[HSE06+D3(BJ)] In3Ga5Se5S3 (space group P3m1), biaxial ε∥ = -0.75%, (0001) plane: calculated electronic band gap = 1.84 eV
[BEEF-vdW] FeIr2Al4 (space group I4/mmm): average DOS within approximately ±0.4 eV of the Fermi level = 0.360 states/eV per atom